cubic Ag2LaCu (F-43m, No. 216) by HSE06 (remark: doubtful: it includes the strain energy of another functional's geometry) => enthalpy of formation -0.13 eV atom⁻¹
orthorhombic ordered Mg0.2Zn0.8S0.8Se0.2 (Imm2, No. 44) by PET-OMat-S (machine-learned potential) => enthalpy of formation -0.91 eV atom⁻¹